Calculated properties

Crystal; System; Theory; Remark; Result
amorphous phase of InGaZnO4 (3 K/ps quench); "O atom (bonded to 2 Ga and 2 Zn; 3.10 Å from the defect) at an O vacancy holding two H (charge +2; as one H on metal and a hydroxyl; the missing O was bonded to 1 In, 1 Ga and 1 Zn; nearest metals In at 2.0 Å, Ga at 2.0 Å, Zn at 2.5 Å, Zn at 2.9 Å and Ga at 2.9 Å)"; LAK on r²SCAN geometries; "such values missed their lab check; a learned potential made the glass"; quadrupole coupling C_Q of ¹⁷O 3.00 MHz
perovskite KNbO3; (001) film at +1% biaxial strain, space group Amm2; DFT (LDA); not checked against measurements; "strain energy relative to the stress-free cell 6.3 meV per formula unit; mean in-plane stress (positive if tensile) 2.1 GPa"
isolated neutral Ca–Bi atom pair; lowest electronic state found, classical scattering by the repulsive part of the potential, by centre-of-mass energy; scalar-relativistic MP2; "not checked against measurements; less sure, as one determinant describes the pair poorly"; "momentum-transfer cross section (at 100 eV) 5.21 Å²; momentum-transfer cross section (at 300 eV) 3.12 Å²; momentum-transfer cross section (at 1000 eV) 1.64 Å²; momentum-transfer cross section (at 3000 eV) 0.849 Å²"
gaseous SnCl4(OMe2); name: tetrachloro(dimethyl ether)tin; ωB97X-D3(BJ); -; zero-point energy 2.392 eV
H2 interstitial in amorphous Ga-Zn oxide with a cation ratio of Ga:Zn = 1:1; mean over sites beside voids, Fermi level at the conduction band minimum, against H2 gas; HISS; "a learned potential made the glass; not checked against measurements"; formation energy (charge 0, where H2 stays whole) 0.17 eV
amorphous Si3N4 with 4.3 NH2 and 4.3 NH per nm²; "(ethylcyclopentadienyl)(pyrrolyl)ruthenium adsorbed on a full inhibitor layer of acetic acid (bound by AcOH + NH2* → C2H3O2* + NH3; 4.3 per nm²), less one molecule per cell,, 1.16 nm² cell, gas at 10 Pa"; transition-state theory on optB88-vdW//r²SCAN+rVV10; "not checked against measurements; one patch of a glass that a learned potential made; the slab has a lower form; with estimated vibrations"; log10 of the equilibrium fractional coverage by the intact molecule, ignoring reactions (250 °C) -2.9
nitrogen-on-oxygen substitutional defect in amorphous indium-gallium-zinc oxide (In:Ga:Zn molar ratio of 2:1:1); at an O site originally bonded to Zn at 1.99 Å, Zn at 2.02 Å, In at 2.15 Å, In at 2.17 Å; DFT (r2SCAN); "a learned potential made the glass; not checked against measurements, and a related check on crystals missed; the RPA puts such levels lower in energy; one site in one model"; transition level below conduction band (+1/-1) 0.98 eV
gaseous GeF2Cl2; name: dichlorodifluorogermane; PBE0-D3(BJ)//ωB97X-D3(BJ); -; vertical ionization energy 12.38 eV